[CCSD(T)//ωB97X-D3(BJ)] e + WCl₂Br₃ → Cl + WClBr₃+ + 2e (dissociative ionization, gas phase) (remark: not checked against measurements; some of this molecule's thresholds have a large triples correction): thermochemical threshold E_th(0 K) = 10.54 eV
[CCSD(T)//ωB97X-D3(BJ)] the gas-phase ion-pair formation e⁻ + Sb(NMe2) → Sb⁻ + NMe2⁺ (rearranged) + e⁻ (remark: not checked against measurements; a ground state's spin is unsure): thermochemical threshold E_th(0 K) = 6.55 eV
[PBE0-D3(BJ)//ωB97X-D3(BJ)] gas-phase dissociative electron attachment e⁻ + BMe3(SMe2) → BMe2(SMe2)⁻ (as loosely held pieces) + CH3 (remark: not checked against measurements): thermochemical threshold E_th(0 K) = 2.72 eV
[CCSD(T)//ωB97X-D3(BJ)] gas-phase electron-impact dissociative ionization of V(iPr)Cl₃ to VCl₃ + iPr⁺ + 2 e⁻ (remark: not checked against measurements; some of this molecule's thresholds have a large triples correction): thermochemical threshold E_th(0 K) = 9.32 eV
[PBE0-D3(BJ)//ωB97X-D3(BJ)] gas-phase dissociative ionization e⁻ + Hf(NMe2)(OEt) → Hf(OEt) + NMe2⁺ (rearranged) + 2 e⁻ (remark: not checked against measurements): thermochemical threshold E_th(0 K) = 9.66 eV
[r2SCAN-D4//ωB97X-D3(BJ)] gas-phase dissociative electron attachment e⁻ + NbCl4(NHtBu) → NbCl4 + NHtBu⁻ (remark: not checked against measurements): thermochemical threshold E_th(0 K) = 2.01 eV
[CCSD(T)//ωB97X-D3(BJ)] gas-phase dissociative electron attachment e⁻ + AuMe(PMe3) → AuMe⁻ + PMe3 (remark: not checked against measurements): thermochemical threshold E_th(0 K) = 1.38 eV
[CCSD(T)//ωB97X-D3(BJ)] gas-phase dissociative ionization e⁻ + GaF3(OMe2) → GaF2(OMe2)⁺ + F + 2 e⁻ (remark: not checked against measurements): thermochemical threshold E_th(0 K) = 12.69 eV